First-principles data

pseudomorphic Pd on a MoS2 monolayer; r2SCAN+rVV10 (remark: this method missed its lab check on wetting); monolayer binding energy per adatom, relative to atoms in vacuum, for the first ML (> 0 if bound) 3.15 eV